{"compound": "FeNiZn2", "space_group": "P4/mmm", "method": "SevenNet-0 (machine-learned potential)", "remark": "doubtful: it relaxed to a cell whose proportions differ from the given one's by over 8%", "volume [Å³ per atom]": 12.5}
{"compound": "As4B2Ga3Sb", "space_group": "Cm", "method": "PBEsol", "remark": "without LO-TO splitting", "top optical phonon [cm⁻¹]": 592}